{"formula": "tetragonal AlNaPo2", "sg": "I4/mcm, tetragonal", "case": "(101) surface plane, slab thickness = 8.0 Å", "xc": "HSE06 hybrid DFT", "computed band gap [eV]": 1.89}
{"formula": "rhombohedral ZnZr2N", "sg": "R-3m, rhombohedral", "case": "(11-20) surface plane, slab thickness = 4.9 Å", "xc": "r2SCAN+SOC", "WF [eV]": 3.54}